Calculated properties

Task: estimate the hybrid DFT (HSE06) result for Li4IClBr2 (I-4) (remark: doubtful: it includes the strain energy of another functional's geometry).
Answer: mixing energy relative to Li2ClBr and Li2IBr in the I-42d structure 7.653 meV atom⁻¹